| compound | symmetry | theory | result |
|---|---|---|---|
| WO2F | Pc | hybrid DFT (HSE06) | sizes of the largest moments within atomic spheres (W) 0.40 μB |
| rhombohedral V$_3$LiCs$_2$F$_{12}$ | R$\bar{3}$ | hybrid DFT (HSE06) | sizes of the largest moments within atomic spheres (V) 1.51 μB |
| Cs3Mo2Cl9 | P63/mmc | hybrid DFT (HSE06) | sizes of the largest moments within atomic spheres (Mo) 1.98 μB |
| tetragonal CrCoGeO$_6$ | P4$_2$nm | hybrid DFT (HSE06) | sizes of the largest moments within atomic spheres (Cr) 1.67 μB; sizes of the largest moments within atomic spheres (Co) 0.83 μB |
| Cs5Ce2F12 | C2/m | hybrid DFT (HSE06) | sizes of the largest moments within atomic spheres (Ce) 0.48 μB |
| orthorhombic NiPNO$_5$ | Pmn2$_1$ | hybrid DFT (HSE06) | sizes of the largest moments within atomic spheres (Ni) 1.68 μB |
| AgMgVCl6 | P-31c | hybrid DFT (HSE06) | sizes of the largest moments within atomic spheres (V) 1.76 μB |
| K2Co2PaO6 | P1 | hybrid DFT (HSE06) | sizes of the largest moments within atomic spheres (Co) 2.81 μB; sizes of the largest moments within atomic spheres (O) 0.26 μB |
| Y2MnPdO6 | P21/c | hybrid DFT (HSE06) | sizes of the largest moments within atomic spheres (Mn) 2.85 μB; sizes of the largest moments within atomic spheres (Pd) 1.22 μB |
| NiMn2O4 | P1 | hybrid DFT (HSE06) | sizes of the largest moments within atomic spheres (Mn) 4.00 μB; sizes of the largest moments within atomic spheres (Ni) 1.68 μB; sizes of the largest moments within atomic spheres (O) 0.11 μB |
| BiMnOsO6 | P42nm | hybrid DFT (HSE06) | sizes of the largest moments within atomic spheres (Mn) 4.11 μB; sizes of the largest moments within atomic spheres (Os) 0.65 μB |
| trigonal Ti$_2$HfAg$_2$S$_6$ | P$\bar{3}$1m | hybrid DFT (HSE06) | sizes of the largest moments within atomic spheres (Ti) 0.76 μB |
| Na2Li2CoTeO6 | C2 | hybrid DFT (HSE06) | sizes of the largest moments within atomic spheres (Co) 2.62 μB |
| rhombohedral MnNaBr$_3$ | R$\bar{3}$ | hybrid DFT (HSE06) | sizes of the largest moments within atomic spheres (Mn) 4.56 μB |
| Cl6CuRbRu | C2 | hybrid DFT (HSE06) | sizes of the largest moments within atomic spheres (Ru) 0.74 μB; sizes of the largest moments within atomic spheres (Cu) 0.67 μB |
| hexagonal Cr$_3$TeO$_8$ | P6$_3$mc | hybrid DFT (HSE06) | sizes of the largest moments within atomic spheres (Cr) 2.25 μB; sizes of the largest moments within atomic spheres (O) 0.31 μB |